formula & symmetry & method & result \\
\hline
Nb-Ni-Al compound NbNi$_2$Al$_5$ & I4/mmm & r2SCAN+rVV10 & total magnetic moment per atom 0.00 μB/atom \\
Gd-Ru-Al compound GdRu$_2$Al$_{10}$ & Cmcm & r²SCAN & theoretical density 4.98 g/cm3; E$_{compound}$ − E$_{competing}$ phases -44 meV/atom; cohesion energy 4.60 eV/atom; density of states at the Fermi level 0.23 per eV per atom \\
HfS (hafnium sulfide) & Fm$\bar{3}$m & r²SCAN & mean atomic volume 17.1 Å³/atom \\
Ti$_4$TaC$_4$ (titanium tantalum carbide) & I4/m & Ziman's formula (on r2SCAN's electron-phonon coupling, with PBEsol's spin-orbit correction) & (1/ρ)(dρ/dT) of the phonon-limited resistivity at 300 K in r2SCAN with any SOC correction 0.475 % per K \\